Experimentally, CuAlS2 (I-42d) has a bulk modulus of 94 GPa (chalcopyrite). With the RPA on the bulk modulus (on r2SCAN's orbitals), we obtain for chalcopyrite CuAlS2 in I-42d a bulk modulus by the RPA of 81 GPa.
Experiment gives BAs (F-43m) a bulk modulus of 142 GPa (cubic, single crystal). With the RPA on the bulk modulus (on r2SCAN's orbitals), we obtain for cubic BAs in F-43m a bulk modulus by the RPA of 142 GPa.